formula  space group  method  reflectance trough wavelength [nm]  reflectivity at the dip [%]
Ca2TaIr4Ge3  P-4m2  DFT (r2SCAN)  500  39
CePdAl  P-62m  DFT (r2SCAN)  420  42
PaO2  Fm-3m  DFT (r2SCAN)  490  0.0
CeNi2  Fd-3m  DFT (r2SCAN)  460  61
Ta4BTe5  C2/m  DFT (r2SCAN)  420  38
ZrIr4Sn6  I-42m  DFT (r2SCAN)  600  38
LaPt  Pnma  DFT (r2SCAN)  660  39
Ba2LuIrO6  Fm-3m  DFT (r2SCAN)  390  7
MgGaAl  P-6m2  DFT (r2SCAN)  420  71
La3N2S  P-3m1  DFT (r2SCAN)  680  6
MgCrSe2  P4/mmm  DFT (r2SCAN)  710  3
SrCaMg2Ni  P4/mmm  DFT (r2SCAN)  740  48
γ-Co2Zn11  -  DFT (r2SCAN)  540  59
WNi4Pt  F-43m  DFT (r2SCAN)  720  66
NbCo4Zn  F-43m  DFT (r2SCAN)  500  51
Sc4Zn3Si  R-3m  DFT (r2SCAN)  430  48
Mg2Ir  I4/mmm  DFT (r2SCAN)  410  39
Mg4NiAg3  P4/mmm  DFT (r2SCAN)  620  64
V4CrFe  P4/mmm  DFT (r2SCAN)  440  54
SrCa2P  R-3m  r2SCAN+rVV10  400  20
Sr2PdIn6  P-3m1  DFT (r2SCAN)  420  52
Ca3Pd4In4  Immm  DFT (r2SCAN)  440  44
LaAu2AlGe  P4/nmm  DFT (r2SCAN)  600  47
LaWMoSi2C  Pmmm  DFT (r2SCAN)  470  45